DFT results

We ran RPBE//rev-vdW-DF2 on the reaction N2* → 2 N* on Ru(10-15) and found that its forward activation barrier from the adsorbed reactant is 0.56 eV and its transition-state energy referenced to the vapour-phase reactant is 0.43 eV.